[HSE06 on r²SCAN+rVV10 geometries] a free-standing (100) film of 6 cation layers cut from antipolar orthorhombic (Pbca) Hf0.5Zr0.5O2, indexed on a 10.0 × 5.2 × 5.1 Å cell, Hf and Zr in alternate planes, bare (remark: not checked against measurements; it may have no barrier to the lower form; only metastable): surface energy per unit area (mean of both faces) = 1.84 J m⁻², relative energy with the bulk monoclinic (P21/c) phase set to zero = 563.9 meV per cation, magnitude of the vacuum-level step across the film = 0.00 eV